First-principles data

Calculations on a neutral F vacancy defect (Va(F)) (site 5 of 6) in BaVSnF6 (space group P1) (27-atom supercell) with GGA-PBEsol yield a total spin moment per cell of 8 μ_B and a maximum spin magnetic moment on a single atom of 2.015 μ_B.
With AK13, we obtain for a Cr atom occupying a Cd lattice site (CrCd) in B1 cadmium selenide (1 out of 27) (remark: doubtful: the moment doesn't fit the electron count, so bands are partly filled on this k-mesh) a total spin moment per cell of 3.338 μ_B and a maximum spin magnetic moment on a single atom of 3.395 μ_B.
With HSE06+D3(BJ), we obtain for a Cl atom occupying a Se lattice site (ClSe) (site 2 of 5) in ordered Ga0.5Al0.5Te0.375Se0.625 (space group P3m1) (1 out of 20) (remark: doubtful) a total spin moment per cell of 0.500 μ_B and a maximum spin magnetic moment on a single atom of 0.021 μ_B.
With r2SCAN meta-GGA, we obtain for a N atom occupying an O lattice site (N(O)) (site 3 of 3) in BeV2O6 (space group C2) (doped with 8.33% nitrogen) a total spin moment per cell of 1 μ_B and a maximum spin magnetic moment on a single atom of 0.672 μ_B.
Calculations on K substituting for Sr in SrY2O4 (space group I41/amd) (1 in 4) with DFT-LDA yield a total spin moment per cell of 0.976 μ_B and a maximum spin magnetic moment on a single atom of 0.095 μ_B.
With TASK, we obtain for a neutral F vacancy defect (VF) in KLiRhF6 (space group P312) (27-atom supercell) a total spin moment per cell of 2 μ_B and a maximum spin magnetic moment on a single atom of 0.710 μ_B.
With optB88-vdW, we obtain for a neutral Zn vacancy defect (VZn) in ScZnCrO4 (space group Imma) (28-atom supercell) a total spin moment per cell of 0.005 μ_B and a maximum spin magnetic moment on a single atom of 2.303 μ_B.
Calculations on a neutral Sr antisite on the Si site (SrSi) in strontium metasilicate (SrSiO3) (space group Pm-3m) (40-atom supercell) with GGA-PBEsol (remark: doubtful: the moment doesn't fit the electron count, so bands are partly filled on this k-mesh) yield a total spin moment per cell of 1.326 μ_B and a maximum spin magnetic moment on a single atom of 0.066 μ_B.